Computed values

According to r2SCAN, lanthanum substituting for indium (La(In)) in bixbyite In2O3 (24d Wyckoff site with 6 oxygen neighbors, average site–O distance 2.19 Å) (remark: this charge state isn't settled) has a net atomic charge of La from Bader analysis, defect charge state +2 of 2.10 e.